Computed values

[PBEsol] Co1 Cu5 in P4/mmm, +2.25% uniaxial strain along [001]: magnetization M = 0.27 μ_B/atom
[PBEsol] Mn3FeNi2 in P4/mmm, +1.5% biaxial strain in the (110) plane: lowest q = 0 optical phonon frequency ν_opt (minus sign if imaginary) = 136.5 cm^-1
[OFR2] Co2 Sc1 Sn1 in Fm3̄m, at 5 GPa: theoretical electronic band gap = 0.00 eV
[PBEsol] RbKNaP in P63mc (remark: without LO-TO splitting): highest optical phonon frequency at Γ = 176 cm^-1
[r2SCAN+D3(BJ)] Mo1 S3 Sn1 Te1 in P3m1: theoretical density = 5.240 g/cc, mean nearest-neighbor separation = 2.598 Å, lattice parameter along the a axis = 3.281 Å, lattice parameter c = 14.90 Å, mean bond length between the Sn site and its 3 nearest neighbours = 2.512 Å
[r2SCAN] Al1 Cu3 in I4/mmm: enthalpy of formation = -0.20 eV atom⁻¹ [observed: Al1 Cu3 (phase not stated): formation enthalpy = -16.8 kcal/mol (298 K)]
[r2SCAN] ordered GaAs₀.₂₅P₀.₂₅Sb₀.₅ in I4̄: volume per atom = 24.9 Å³/atom
[WC] ordered Ge₀.₅Si₀.₅NbSb in P4̄m2: near-Fermi-level density of states (DOS, window half-width ≈ 0.2 eV) = 0.218 states/eV per atom
[SevenNet-l3i5 (machine-learned potential)] Al1 Ga1 Se3 in Cc: enthalpy of formation = -0.71 eV atom⁻¹
[DD-PBE0] B3 K1 S5 in P1, -1.2% uniaxial strain along [010]: theoretical smallest direct gap = 4.383 eV
[MS2] C5 Si3 Ti2 in R3m (remark: doubtful: it includes the strain energy of another functional's geometry): enthalpy of formation = -0.14 eV atom⁻¹
[optB88-vdW] Ba1 O4 Sb2 in R3̄m: hole eff. mass (directional harmonic avg.) = 1.172 mₑ
[LC-ωPBE+SOC] Cu3 K3 P2 in R3̄m: theoretical electronic band gap = 6.24 eV
[PET-OMAD-S (machine-learned potential)] Al1 Ga1 N1 Sb1 in Pmc2₁: bulk modulus B_0 = 85 GPa
[MACE-MPA-0+D3(BJ) (machine-learned potential)] Cd3 Se7 Zn4 in R3m, -1% biaxial strain in the (0001) plane: volume per atom = 25.0 Å³/atom
[PBEsol] C1 Ga1 Zr2 in R3m: bulk modulus B_0 = 134 GPa